Simulation summary

According to r2SCAN+rVV10, the (10-10) surface plane of La3Rh2AgIn3 (P-62m) (d_slab = 13.1 Å) has a density of electronic states g(E) within roughly 0.2 eV on either side of the Fermi level of 0.606 states/eV per atom.
At the PET-OMat-S (machine-learned potential) level, Sr3Au6Zn3AlGa2 (F222) shows a ΔEf of -0.58 eV per atom.
According to r2SCAN, Sb substituting for Bi (6-fold site) in BiNbO4 (P-1) (1 in 4) has a substitution energy E_sub of 0.18 eV.
At the EAM (force field) level, Ta2Mo3 (R-3m) shows a volume per atom of 16.5 A^3/atom.
According to rev-vdW-DF2, the (100) surface of LaRu2GeN (Cmcm) (5.9 Å film) has a calculated band gap of 0.00 eV.
According to r2SCAN, V_Pt^{0} (4-fold site) in Y2Pt3PdGe4 (P-4m2) (30 atoms per supercell) has a mean radial displacement of the defect's first coordination shell (positive outward) of -0.112 Å and a maximum host-atom displacement of 0.114 Å.
According to r2SCAN+D3(BJ), V_In^{0} (site 2 of 3) in In3Ga5TeSe7 (P3m1) (48 atoms per supercell) has a calculated width of the largest electronic gap close to EF of 0.435 eV and a calculated HOMO-LUMO gap of 0.000 eV.
At the HSE06 level, the (10-10) surface plane of Ca2PbBr6 (P-31m) (d_slab = 12.6 Å) shows an electron affinity χ of 2.48 eV.
At the r2SCAN level, Ag5Al2 (I4/mmm) shows a unit-cell edge length a of 3.041 Å, a unit-cell edge length c of 25.10 Å, a density of 8.489 g/cm³, an average nearest-neighbour interatomic distance of 2.753 Å and a shortest interatomic distance of 2.729 Å.
According to r2SCAN, Ti_Ru^{0} in Ti3Ru2Cu (P4/mmm) (24 atoms per supercell) has a mean radial displacement of the defect's first coordination shell (positive outward) of 0.025 Å and a maximum host-atom displacement of 0.072 Å.
According to PET-OMat-S (machine-learned potential), MoRu2Co (P-6m2) has a shear modulus (VRH average) of 110.7 GPa, an E_VRH of 285.7 GPa, a c11 of 371.7 GPa, a c12 of 163.7 GPa, a c13 of 142.1 GPa and a c33 of 404.1 GPa.
At the PBEsol level, Zn_In (site 2 of 2) in Pd12AuIn3 (P4/mmm) (1 out of 6) shows a substitution energy E_sub of 0.61 eV.
According to PBEsol, SrFe2ZrO6 (Pmn21) (remark: not the ground state) has a density of electronic states g(E) within roughly 0.4 eV on either side of the Fermi level of 0.583 states/eV per atom, a spin polarization near the Fermi level of -60.52 % and a largest atomic spin magnetic moment of 2.579 μ_B.
At the PBEsol level, Rb2CdSbH (P21/m) shows a softest optical mode frequency at q = 0 (negative if unstable) of 28.24 1/cm.
According to r2SCAN, a thin film exposing the (0001) face of Pt2AuSn4 (around 9 Å in thickness, indices relative to the ordered structure's axes) has a WF of 4.07 eV.
According to TM, the (1 0 0) surface plane of MgAuBiTe3 (P21/m) (d_slab = 8.4 Å) (remark: doubtful: the gap is so narrow that the bands may be crossed or inverted) has a calculated smallest direct gap of 0.089 eV.